Calculated properties

HfO2 (Pca21), C on O's site, charge +2, at a 4-fold site of O, C1 symmetry / HSE06 at r²SCAN's lattice / average distance between the defect C atom and 2 neighboring O atoms 1.481 Å